First-principles data

At the r²SCAN level, lithium nitridoferrate(III) (space group Ibam, No. 72) shows a maximum magnetic moment on an individual atom of 2.97 Bohr magnetons, a magnetisation μ_0M of 0.00 T and an energy gain of the FM state over the most stable alternative spin configuration of -747.4 meV per magnetic atom.
At the r²SCAN+U level, HoCdMnScO₆ (space group P4/nmm, No. 129) (remark: 4f moments left out) shows a maximum magnetic moment on an individual atom of 2.47 Bohr magnetons, a magnetisation μ_0M of 0.00 T and an energy gain of the FM state over the most stable alternative spin configuration of -17.4 meV per magnetic atom.
At the r²SCAN level, VMnSi (space group P6̄2m, No. 189) shows a maximum magnetic moment on an individual atom of 2.54 Bohr magnetons, a magnetisation μ_0M of 0.00 T and an absolute spin polarisation at the Fermi level of 0.00 %.
At the r²SCAN level, BaNiC (space group C2/m) (remark: the magnetic order is undecided) shows a maximum magnetic moment on an individual atom of 0.29 Bohr magnetons, a magnetisation μ_0M of 0.00 T, an absolute spin polarisation at the Fermi level of 0.00 % and an energy gain of the FM state over the most stable alternative spin configuration of -3 meV per magnetic atom.
At the r²SCAN+U level, Li3Fe2O5 (space group P-1) shows a maximum magnetic moment on an individual atom of 3.87 Bohr magnetons, a magnetisation μ_0M of 0.00 T and an energy gain of the FM state over the most stable alternative spin configuration of -109 meV per magnetic atom.
According to r²SCAN+U, Fe2O(AsO4) (space group C2/m) has a maximum magnetic moment on an individual atom of 3.95 Bohr magnetons, a magnetisation μ_0M of 0.00 T and an energy gain of the FM state over the most stable alternative spin configuration of -50 meV per magnetic atom.
At the r²SCAN+U level, FeGa2O4 (space group Imma) shows a maximum magnetic moment on an individual atom of 3.44 Bohr magnetons, a magnetisation μ_0M of 0.00 T and an energy gain of the FM state over the most stable alternative spin configuration of -22.4 meV per magnetic atom.
At the r²SCAN level, Co₇Al (space group P6̄m2, No. 187) shows a maximum magnetic moment on an individual atom of 1.95 Bohr magnetons, a magnetisation μ_0M of 1.54 T, an absolute spin polarisation at the Fermi level of 66 % and an energy gain of the FM state over the most stable alternative spin configuration of 124 meV per magnetic atom.